DFT results

When CuPd5Sc4 (space group P4/mmm, tetragonal) is calculated with DFT (r2SCAN), the L* value is 71, the a* coordinate in CIELAB color space is 4, the colour coordinate b* is 9 and the C*ab is 10.
We ran DFT (r2SCAN) on AgCu3 (space group Imma, orthorhombic) and found that its L* value is 86, its a* coordinate in CIELAB color space is 2, its colour coordinate b* is 9 and its C*ab is 9.
We ran DFT (r2SCAN) on CaIn2Mg (space group P4/mmm, tetragonal) and found that its L* value is 83, its a* coordinate in CIELAB color space is 12, its colour coordinate b* is 2 and its C*ab is 12.
We ran DFT (r2SCAN) on Ca3Rh4Al12 (space group P63/mmc) and found that its L* value is 74, its a* coordinate in CIELAB color space is -2, its colour coordinate b* is -5 and its C*ab is 5.
When Nb2GaC MAX phase (space group P63/mmc) is calculated with DFT (r2SCAN), the L* value is 75, the a* coordinate in CIELAB color space is -1, the colour coordinate b* is -1 and the C*ab is 1.
We ran DFT (r2SCAN) on AsP2SSc4 (space group P2/m, monoclinic) and found that its L* value is 66, its a* coordinate in CIELAB color space is -2, its colour coordinate b* is -2 and its C*ab is 3.
When HfZrRh (space group P4/mmm) is calculated with DFT (r2SCAN), the L* value is 81, the a* coordinate in CIELAB color space is -4, the colour coordinate b* is 5 and the C*ab is 7.
We ran DFT (r2SCAN) on CaCuIn5 (space group P4/mmm, tetragonal) and found that its L* value is 90, its a* coordinate in CIELAB color space is -1, its colour coordinate b* is 4 and its C*ab is 4.